Simulation summary

Task: estimate the RPBE//rev-vdW-DF2 result for TaCp(CO)4 adsorbed on N-terminated ε-TaN(10-11) (remark: the same calculation in rev-vdW-DF2 missed its lab check).
Answer: adsorption energy E_ads (negative = bound) -1.18 eV and formation energy (reference phases: Ta(s), CH4(g), H2O(g), H2(g)) 12.82 eV

Q: What does vdW-DF2 give for (dimethylamino)silane on clean Au(111) (molecular adsorption, coverage 0.86 nm⁻²) (remark: the same calculation in r2SCAN+rVV10 missed its lab check; the real surface's reconstruction is left out)?
A: The adsorption energy (negative if bound) is -0.61 eV.

Q: What does r2SCAN+rVV10//rev-vdW-DF2 give for PtCl2(CO)2 adsorbed on Si-terminated PtSi(011) (axes b < a < c) precovered with 5.7 I per nm² (1.58 nm² cell) (remark: the same calculation in rev-vdW-DF2 missed its lab check on clean surfaces; the surface itself rearranges; it may split as it lands)?
A: The adsorption energy E_ads (negative = bound) is -0.65 eV.

Task: estimate the RPBE-D3//r2SCAN+rVV10 result for SiMe3Cl adsorbed on Si(100)-(2×1), with one Br on each dimer atom (molecular adsorption, coverage 0.85 nm⁻²) (remark: not checked against measurements).
Answer: adsorption energy (negative if bound) -0.34 eV